Simulation summary

r2SCAN meta-GGA predicts that interstitially incorporated Mo in amorphous Y2Si2O7 (charge +1 e, most stable site in each amorphous cell, cell-averaged) (remark: a learned potential made the glass) has an atoms-in-molecules (AIM) charge on Mo of 1.66 e and a net magnetic moment (spin) of 3 μB.

r2SCAN+rVV10 gives the reaction O-H* + Hf(NMe2)4 → O-Hf(NMe2)3* + HNMe2 (first ligand exchange) on monoclinic HfO2(-111) hydroxylated to 2.3 terminal OH/nm² and 2.3 bridging OH/nm², with 2.3 H2O/nm² (periodic cell with a 1.31 nm² cross section) an energy of the slab's highest occupied state with respect to vacuum after reaction and desorption of any gaseous byproduct of -4.89 eV, an energy of the slab's lowest unoccupied state relative to the vacuum level after reaction and removal of any gas-phase product of -1.47 eV and an outward dipole moment change Δμ per cell after the reaction step, relative to the surface before it, excluding any gas-phase product of 0.23 e Å.

B3LYP-D4/C-PCM with 12 explicit outer waters predicts that the [Cu(C2H8N2)3]²⁺ complex in water (octahedral, doublet, ligand bound by 6 amine N; ligand, in any protonation state: ethylenediamine) has a Cu–N(ligand amine) distance (mean) of 2.204 Å, a number of hydrogen bonds donated to outer-sphere water molecules of 5 and a number of H-bonds accepted from outer-shell waters of 0.00.

DFT (PBEsol) gives the band of the C-O stretch of O bonded to C and Ru (2 modes per cell) at the reacting site after the step W(CO)5* → W(CO)4* + CO* (earlier: W(CO)6 dissociates at its bond to CO) on Ru(0001) (clean) (lateral cell size 1.0 nm²) (remark: such values missed their lab check in r2SCAN+rVV10; the product may have lower forms) a harmonic band position averaged over modes with intensities as weights of 1496 cm-1.

PBE0-D3(BJ)/SMD//B3LYP-D4 predicts that the splitting of Si(OSiH3)2(OH)-OH (model cluster for SiO2) at its Si–O bond by aqueous HF with two etchant molecules taking part (associative route in 1 M pre-associated etchant with 3 extra explicit solvent waters) (remark: this method missed its lab check; in ωB97M-V/SMD it lies below a neighboring minimum, so is no barrier from that side) has a TS2 free energy referenced to the free reactants (H-transfer step, T = 25 °C) of 49.4 kJ mol⁻¹.

PW6B95-D3(BJ)//ωB97X-D3(BJ) predicts that the reactant complex of the gas-phase ligand exchange PtF6 + In(CH3)3 → Pt(CH3)F5 + In(CH3)2F (triplet) (remark: not checked against measurements; strong spin-orbit coupling is left out) has a relative enthalpy at 298 K (vs. separated reactants) of -399.1 kJ mol⁻¹.

G0W0@ωB97X-D3(BJ)//ωB97X-D3(BJ) gives gaseous GaH(NMe2) (name: (dimethylamido)hydridogallium) (remark: not checked against measurements) an ionisation energy of occupied level 13, counted from the highest, degenerate levels grouped of 22.9 eV, an ionisation energy of occupied level 14, counted from the highest, degenerate levels grouped of 25.9 eV and an ionisation energy of occupied level 15, counted from the highest, degenerate levels grouped of 27.5 eV.

DD-PBE0 gives one F atom replacing one O atom in amorphous In-Ga-Zn oxide (In:Ga:Zn atomic ratio 1:1:4) (where the host O had bonds of 1.84, 1.99, 2.18 and 2.25 Å to Ga, Zn, In and Zn, respectively) (remark: a learned potential made the glass; not checked against measurements; one site in one model) a Fermi level, counted upwards from the conduction band minimum, at which the ion takes two electrons and parts into a neutral O vacancy and a distant ion (charge +1) of 0.10 eV.

harmonic transition-state theory on RPBE//rev-vdW-DF2 gives the reaction Al(N(CH3)2)(iPr-amd)* → Al(N(CH3)2)* + iPr-amd* on Al/Cu-terminated θ-CuAl2(101) (iPr-amd: N,N'-diisopropylacetamidinate) (remark: the saddle has no imaginary mode on a rigid slab; the surface itself rearranges; the barrier may be too low, as DFT didn't follow the whole path; DFT didn't follow the whole path) a log10 of the forward rate constant in s⁻¹ at 200 °C of -4.7, a log10 of the forward rate constant in s⁻¹ at 300 °C of -1.7, a log10 of the forward rate constant in s⁻¹ at 400 °C of 0.4 and a lg(k_rev/s⁻¹) at 300 °C, site-normalised, unit coverages of 5.9.

LAK on r2SCAN geometries gives an O atom (bonded to 1 Ga and 2 Zn; 3.00 Å from the defect) at interstitial H (charge +1; as a hydroxyl; nearest metals Zn at 2.2 Å, Zn at 2.5 Å, Ga at 2.7 Å, Zn at 2.7 Å and Ga at 2.8 Å) in amorphous gallium-zinc oxide (1:1 Ga:Zn) (remark: such values missed their lab check; a learned potential made the glass; includes a lasting rearrangement of the glass) a nuclear quadrupole coupling constant C_Q of ¹⁷O of 4.51 MHz.

r2SCAN-D4/SMD//B3LYP-D4 predicts that the aqueous cleavage of the Si-H bond of SiH(SiH3)(OH)-H (a cluster model of silicon) by HF (3 further explicit waters, etchant at 1 mol/L, associative path) (remark: this method missed its lab check) has an effective activation Gibbs energy at 25 °C (maximum rise above the lowest preceding minimum, reactants included) of 47.6 kJ mol⁻¹ and a log₁₀(k_TST/s⁻¹) per bond (25 °C, [etchant] = 1 M) of 4.5.

DFT (PBEsol) predicts that the band of the Mo-O stretch of O bonded to C and three Mo (mixed with the skeletal bend at Mo bonded to 10 Mo and O; the lower in wavenumber of 2 such; one mode per cell) at the reacting site before the step OMe* → O* + CH3* (earlier: OMe is adsorbed alone) on bare Mo(110) (1.1 nm² cell) has an average length of the stretching bonds of 2.202 Å.

r2SCAN meta-GGA predicts that one sulfur atom introduced into the amorphous WSi2 structure (in one cell, at the highest saddle of the easiest endless path, with nearby atoms Si 2.11, Si 2.12, Si 2.34, W 2.72 Å away) (remark: a learned potential made the glass) has an AIM charge of S of -1.45 e, an est. partial vol. of S of 10.2 Å³ and a largest displacement of any host atom (here Si) of 1.81 Å.

RPBE on r2SCAN geometries predicts that vacancy-mediated Hf diffusion in V2N in P-31m, No. 162 (replacing vanadium, with a vanadium-site vacancy as its partner) (remark: the same calculation in r2SCAN missed its lab check) has an activation energy of diffusion at a fixed vacancy concentration of 2.29 eV.

rev-vdW-DF2 predicts that the C2/CoAl(110) adsorption system (Al/Co-terminated, 6.6 AlCl/nm² preadsorbed) (simulation cell of 0.91 nm² in the surface plane) has a Bader charge on the adsorbate (net) of -1.74 e, a work function change upon adsorption, ΔΦ of 0.03 eV and an upper end of the adsorbate's harmonic vibrational spectrum of 1551 cm-1.

r2SCAN meta-GGA gives Hf at the coincidence interface between Ru(0001) and β-Si3N4(0001) (most stable interstitial site, solute density one per 1.58 nm², cells matched 25:3 at the surfaces, in-plane twist 30°, Si3N4 strains 2.6% and 2.6%) (remark: not checked against measurements; an idealized interface, with no sites tried inside the Si3N4) a segregation energy relative to a substitutional site in bulk Ru (negative = favorable segregation) of -1.87 eV.

HSE06 hybrid DFT gives a near-interface oxygen interstitial in SiO2/4H-SiC(11-20) (depth of 0.8 Å in amorphous SiO2 from interface 1, 2 Si neighbor(s) in charge state 0, 2 Si neighbor(s) in charge state -2) (remark: one site in one model; the defect moves or rebonds away from this site; its depth differs with its charge) a net spin moment of the cell at charge -2 of 0.00 μB, a nearest-neighbour distance of the O atom (O–Si), q = -2 of 1.602 Å and an IAO charge on the oxygen atom (q = -2) of -0.94 e.

LAK on r2SCAN geometries gives an O atom (bonded to 2 Ga and 1 Zn at 1.82 to 1.93 Å) in amorphous gallium-zinc oxide (2:1 Ga:Zn) (defect-free, melt-quenched sample 8) (remark: such values missed their lab check; a learned potential made the glass) a nuclear quadrupole coupling constant C_Q of ¹⁷O of 3.79 MHz.

ωB97M-V/SMD//B3LYP-D4 predicts that water-induced Ge–O bond scission in aqueous Ge(OH)3-OGe(OH)3 (a molecular model of GeO2) (2 additional explicit water molecules, pure water, associative mechanism) (remark: this method missed its lab check) has an effective activation Gibbs energy at 25 °C (maximum rise above the lowest preceding minimum, reactants included) of 59.5 kJ mol⁻¹ and a log10(k_Eyring/s⁻¹) per bond at 25 °C in pure water of 2.4.

ωB97M-V/SMD//B3LYP-D4 predicts that the attack of the HO2⁻ anion on the Si-N bond of the silicon nitride model cluster Si(OH)F2-NHSiH3 in aqueous solution, cleaving it with the O-O bond of the anion preserved (3 additional explicit H₂O, etchant at 1 mol L⁻¹, associative reaction path) (remark: this method missed its lab check; in ωB97M-V/SMD it lies below a neighboring minimum, so is no barrier from that side) has a TS2 free energy referenced to the free reactants (H-transfer step, T = 25 °C) of -1.3 kJ mol⁻¹ and a G_rel of the 4th TS (Si–N bond-breaking step, 25 °C, separated reactants as reference) of 0.9 kJ mol⁻¹.

transition-state theory on r2SCAN+rVV10 predicts that one Kr atom in hydrogenated a-Si containing 10 atomic percent hydrogen (represented by H12Si108) (remark: not checked against measurements; a learned potential made the glass; uncertain by an order of magnitude or more; a real film may be far more permeable; in some cells a lower path may be missing) has a median log10 gas permeability over 5 cells (mol·m⁻¹·s⁻¹·Pa⁻¹, dilute limit, 25 °C) of -97.8, a median log10 gas permeability over 5 cells (mol·m⁻¹·s⁻¹·Pa⁻¹, dilute limit, 200 °C) of -67.0 and a median log10 gas permeability over 5 cells (mol·m⁻¹·s⁻¹·Pa⁻¹, dilute limit, 400 °C) of -51.4.

G0W0@ωB97X-D3(BJ)//ωB97X-D3(BJ) gives gaseous ZnCl2(NH3) (name: amminedichlorozinc) an ionisation energy of occupied level 1, counted from the highest, degenerate levels grouped of 10.9 eV.

RPBE on r2SCAN geometries predicts that an In atom occupying an W site in amorphous W39Si23N38 (site average) (remark: not checked against measurements; a learned potential made the glass; some hops differ from the host atom's; sites were chosen for an easy hop of the host's atom) has a solute–vacancy binding energy for an adjacent W vacancy (positive = attraction) of 0.76 eV.

optB86b-vdW on r2SCAN geometries gives the point defect Sb_Ta in Ta2N in P-31m, No. 162 (remark: not checked against measurements) a Sb impurity formation energy, referenced to bulk Sb and bulk Ta of 4.34 eV.

RPBE on r2SCAN+rVV10 geometries gives the W/o-Hf0.5Zr0.5O2/W stack in short circuit ((001)-oriented Pca2_1 film, (110)-oriented metal) (N = 8 cation planes, ordered solid solution, bcc W coherently strained to the film, abrupt single-domain slab, P measured from cubic Fm-3m fluorite, one monolayer of Ta in place of the top electrode's first plane) (remark: not checked against measurements) an average electron barrier of the two contacts, poled up minus poled down of -0.20 eV and an areal energy difference ΔE/A (polarised up minus polarised down) of 0.55 J m⁻².

HSE06 hybrid DFT gives Al_Ga-Ca_Ga in β-Ga2O3 in C2/m, No. 12 (charge 0, spin 1/2, on the Ga site with 6 O at a mean 2.00 Å and the Ga site with 6 O at a mean 2.00 Å, about C1 symmetry, nucleus: Ga with 4 O at 1.79 to 1.88 Å, 3.37 Å from the atom with the most spin) a ⁶⁹Ga quadrupole coupling constant of 23.4 MHz, a η of 0.33, a net unpaired spin inside the atomic Voronoi polyhedron of -0.002 electrons and a PAW-sphere p spin population of the atom of -0.001 electrons.

harmonic transition-state theory on rev-vdW-DF2 gives Si2Cl6* → SiCl2SiCl3* + Cl* on the Si-terminated Mo3Si(110) surface with 3.0 CO/nm² preadsorbed (simulation cell of 1.35 nm² in the surface plane) (remark: this method missed its lab check on clean surfaces' barriers; DFT didn't follow the whole path; may be too fast, as any rise to the separated fragments isn't counted) a log10 of the forward rate constant in s⁻¹ at 200 °C of 11.1, a log10 of the forward rate constant in s⁻¹ at 300 °C of 11.2 and a log10 of the forward rate constant in s⁻¹ at 400 °C of 11.3.

HISS gives a near-interface V_O–F defect in the a-SiO2/β-Ga2O3(-201) stack (1.0 Å deep, β-Ga2O3 side of interface 1) (remark: one site in one model; not checked against measurements) an energy released on binding a free F atom, with the defect in charge state +1 both before and after of 6.46 eV, an energy released on binding a free F atom, with the defect in charge state 0 both before and after of 4.56 eV, a binding energy (positive if bound) relative to a free F atom (Fermi level at the VBM of β-Ga2O3) of 3.18 eV, a binding energy (positive if bound) relative to a free F atom (Fermi level at mid-gap of β-Ga2O3) of 5.85 eV and a binding energy (positive if bound) relative to a free F atom (Fermi level at the CBM of β-Ga2O3) of 4.67 eV.

r2SCAN meta-GGA gives a Zn atom (bonded to 4 O; 3.90 Å from the defect) at interstitial H (charge +1; as a hydroxyl; nearest metals Zn at 2.4 Å, Zn at 2.5 Å, Zn at 2.6 Å, In at 2.7 Å and Zn at 3.0 Å) in amorphous indium-zinc oxide (1:2 In:Zn) (remark: not checked against measurements; a learned potential made the glass; without the cell's charged background, about 0.2 eV higher per unit of positive charge; with the core hole its sign may differ) a Zn 1s XPS binding energy shift (initial-state approximation) referenced to the mean of all Zn sites in the defect-free film of -0.10 eV and a Zn 1s BE shift (initial state only, same atom, defective minus pristine) of -0.03 eV.

r2SCAN+rVV10 predicts that the band of the Ga-O stretch of O bonded to Ga and Hf (mixed with the bend of OH bonded to Hf; the lower in wavenumber of 2 such; 2 modes per cell) at the reacting site after the step Hf-O-H* + GaMe3 → Hf-O-GaMe2* + CH4 (earlier: HfCl4 binds at O-H and loses Cl as HCl, then H2O replaces the grafted group's Cl with OH, releasing HCl (three times)) on α-cristobalite SiO2(101) surface with 4.9 single silanol groups per nm² (lateral cell size 1.6 nm²) (remark: such values missed their lab check in r2SCAN+rVV10; the product may have lower forms; less sure, as it couples to atoms that were held) has a harmonic band position averaged over modes with intensities as weights of 503 cm-1 and a harmonic frequency of the deuterated isotopologue (D replacing H) of 413 cm-1.

r2SCAN meta-GGA gives ZrC in Fm-3m, No. 225 (under uniaxial tension along [111], all other stress components relaxed) a Cauchy stress at 1% tensile strain of 3.99 GPa, a Cauchy stress at 2.5% tensile strain of 9.99 GPa, a Cauchy stress at 5% tensile strain of 19.9 GPa, a Cauchy stress at 7.5% tensile strain of 29.3 GPa, a Cauchy stress at 10% tensile strain of 38.2 GPa and a Cauchy stress at 12.5% tensile strain of 46.3 GPa.

r2SCAN on HSE06 geometries gives Au_Si-Se_Si in Si (charge +2, spin 1/2, about Cs symmetry, nucleus: Si with 4 Si at 2.35 to 2.36 Å, 3.74 Å from the atom with the most spin) (remark: the isotropic part lacks core polarization) a Si-29 contact hyperfine constant of -12.1 MHz and an A_dip(²⁹Si) (A∥ = A_iso + 2A_dip) of -3.35 MHz.